According to HISS, C interstitial near SiO2 on polar-face 4H-SiC (a-SiO2/4H-SiC(000-1) C-face, interface 2, 2.2 Å into the a-SiO2, q = +2: 2 O + 1 Si neighbours, q = -2: 1 O + 2 Si neighbours) (remark: one site in one model; a metastable level in HSE06; includes a wider rearrangement of the stack; the same calculation in HSE06 missed its lab check) has an E(+2/+1) − E_V in terms of the 4H-SiC valence band edge of 1.11 eV and an E(+1/0) − E_V in terms of the 4H-SiC valence band edge of 0.90 eV.